Computed values

* tungsten hafnium oxide WHfO₄ (P2₁/c): PET-MAD-S 1.6 (machine-learned potential) B_0 257 GPa
* TaNbBi2 (Imm2): DFT (PBE) (remark: doubtful: it includes the strain energy of another functional's geometry) enthalpy of formation 0.43 eV/atom
* CsAu3O2 (P-3m1): PBE+U volume per atom 28.8 Å³ per atom
* Hf5NbC3N3 (P3m1), +1% biaxial strain in the (0001) plane, other dimensions held: DFT (PBE) calculated bandgap 0.00 eV
* Hg₃SSeTe (P3m1): RPBE volume per atom 32.8 Å³ per atom
* barium lead zirconium oxide BaPbZr₂O₆ (Pmm2): DFT-LDA calculated bandgap 3.23 eV
* Au2AsPO8 (C2), +1% biaxial strain in the (001) plane: HSE06@PBE calculated E_g^dir 3.505 eV
* GeSi₃O₈ (Immm), 4 GPa: DFT (PBEsol) a-axis length 5.448 Å, b lattice parameter 5.958 Å, lattice constant c 6.004 Å, ρ_calc 4.855 g/cc, average nearest-neighbor distance ⟨d_NN⟩ 1.774 Å, shortest O nearest-neighbour distance 1.757 Å
* TaTiRu₂ intermetallic (P4/mmm), (100) biaxial strain, ε = -1.5%: MACE-MPA-0 (machine-learned potential) strain energy per atom 5.443 meV atom⁻¹, average in-plane stress (tensile positive) -3.658 GPa
* dibarium germanate (Pnma), 6 GPa: DFT (PBEsol) volume per atom 15.4 Å³ per atom
* Pt3PdSi4 (Pm), +0.75% uniaxial strain along [100]: DFT (PBEsol) average DOS within approximately ±0.2 eV of the Fermi level 0.237 states/eV per atom, strain energy per atom 0.436 meV atom⁻¹, stress along the uniaxial loading direction (positive for tension) 1.281 GPa
* Be2Ir4GaAl (R-3m), +0.8% biaxial strain in the (0001) plane: PET-OMat-S (machine-learned potential) strain energy per atom 1.906 meV atom⁻¹, average in-plane stress (tensile positive) 3.000 GPa